crystal  space group  system  method  remark  result
HCOOH adsorbed at the bare (1̄11) face of monoclinic HfO₂  -  0.76 intact molecules per nm²  r2SCAN+rVV10  at best metastable, as a reacted form is lower in r2SCAN+rVV10  E_ads (negative for stable adsorption) -1.74 eV
an isolated pair of neutral S and Tc atoms  -  lowest electronic state found, relative to the separate atoms  scalar-relativistic MP2  not checked against measurements  interatomic potential energy U(r) at r = 0.7 Å 446.0 eV; interatomic potential energy U(r) at r = 0.8 Å 278.9 eV; interatomic potential energy U(r) at r = 0.9 Å 172.5 eV; interatomic potential energy U(r) at r = 1 Å 104.9 eV; interatomic potential energy U(r) at r = 1.1 Å 64.13 eV; interatomic potential energy U(r) at r = 1.2 Å 39.04 eV
the first intermediate in the aqueous cleavage of the Si-Si bond of Si(SiH3)F2-SiH3 (a cluster model of silicon) by F⁻  -  3 further explicit waters, etchant at 1 mol/L, associative path; at this point: adduct  B3LYP-D4/C-PCM  -  Si-Si bond distance (bond to the leaving group) 2.356 Å
gaseous PMe2(SH)  -  -  PBE0-D3(BJ)  -  molecular dipole moment 1.24 D; ε_HOMO -6.80 eV; calculated HOMO-LUMO separation 6.47 eV; zero point energy 223.5 kJ mol⁻¹; entropy at 298 K and standard pressure 336 J/(mol K); calculated harmonic wavenumber of the strongest IR absorption band 969 cm^-1
gaseous GeCl2(PH3)⁻  -  doublet, in loosely held pieces, anion of: dichloro(phosphine)germanium  ωB97X-D3(BJ)  -  zero-point vibrational energy 0.747 eV; lowest normal-mode frequency (harmonic) 39 cm^-1; maximum harmonic wavenumber ν̃_max 2489 cm^-1
CH₂OH(ads) → CH₂(ads) + OH(ads) on hexagonal MoSi₂(101̄1) (Si termination)  -  -  RPBE//rev-vdW-DF2  the surface itself rearranges  intrinsic activation energy of the surface step, from the adsorbed reactant 0.66 eV
gaseous InCl2(OEt)  -  name: dichloro(ethoxo)indium  ωB97M-V//ωB97X-D3(BJ)  -  negative-ion energy change on relaxing from the neutral's geometry -1.36 eV
interstitial hydrogen in low-density amorphous InGaZnO₄ (5.53 g/cm³)  -  168-atom supercell, sample 2  DD-PBE0  a learned potential made the glass; not checked against measurements  position of the (+1/-1) defect level below the bottom of the conduction band (energetically most favourable site for each charge, hydride centres only at -1) -0.42 eV; +1/-1 transition level depth below the conduction band edge, from the global-minimum site of each charge state -0.15 eV
pristine Ta(110)  -  ordered monolayer of the carboxylic acid C9H18O2 (R-COOH → RCOO* + ½ H2, R = octyl), surface density 5.21 molecules per nm², 2 in each cell  BEEF-vdW on rev-vdW-DF2 geometries  not checked against measurements; a carboxylate has bent over, and binds through its carbon too  grafting energy per molecule from the vapour onto the ungrafted surface (favourable when negative) -2.73 eV
surface reaction Ru(CH₂C(CH)CH₂)(CO)₃* = Ru(CO)₃* + CH₂C(CH)CH₂* at Ru(101̄5)  -  -  harmonic transition-state theory on RPBE//rev-vdW-DF2  the barrier may be too low, as DFT didn't follow the whole path  log10 k_fwd (s⁻¹) at 200 °C 7.1; log10 k_fwd (s⁻¹) at 300 °C 8.1; log10 k_fwd (s⁻¹) at 400 °C 8.8; 300 °C reverse rate constant per site at unit coverages, log10(k/s⁻¹) 3.4
gaseous Ti(C14H19)Cl3 (C14H19 has SMILES CC1=C(C)C(C)c2c1c(C)[c-](C)c2C)  -  from the crystal with space group P212121, 4 formula units per primitive cell  rev-vdW-DF2  -  electric dipole moment 6.00 D; mean distance between bonded titanium and chlorine atoms 2.241 Å; mean distance between bonded titanium and carbon atoms 2.370 Å
additional Cu atom in organosilicate glass (SiCOH) containing one CH3 group for every three Si  -  q = 0 e, averaged over the simulation cells  HSE06 on r2SCAN geometries  not checked against measurements; the glass is a bond-switching model  activation barrier for moving 10 Å from the ground-state site 0.44 eV
cubic TiN (titanium mononitride)  Fm3̄m, #225  isolated 1.83 nm thick (111) slab, 15 atomic layers thick, Ti-terminated top and bottom, current in the [101̄] direction at 300 K, site-projected within atomic spheres  r2SCAN  magnetic here, unlike the bulk, perhaps spuriously  ballistic conductance projected onto layer 7 from the top (Ti), normalised to the total 12.0 %; ballistic conductance projected onto layer 8 from the top (N), normalised to the total 1.7 %
triclinic ordered Hf₀.₅Zr₀.₅O₂  P1̄, #2  substitutional Na on the Zr site, ordered alloy  HSE06  -  most positive thermodynamically stable charge state 1 e; lowest stable charge state -3 e
2H-aluminium nitride  -  substitutional B on the Al site, charge state 0, orientational average  HSE06 (partly with r2SCAN force constants) + T-matrix and Boltzmann transport  the same calculation in r2SCAN missed its lab check  defect concentration for a 10% reduction in lattice thermal conductivity at 300 K 2.9e+19 cm^-3; defect concentration for a 50% reduction in lattice thermal conductivity at 300 K 4.9e+20 cm^-3
tetragonal WSi₂ (tungsten silicide)  I4/mmm, #139  substitutional Al on the W site  RPBE + defect scattering theory  not checked against measurements; only the initial slope, as a whole at.% may add far less; may not be converged with the cell's size; spin-orbit coupling would change it  average residual resistivity per at.% over crystal directions, dilute limit 122 μΩ cm per at.%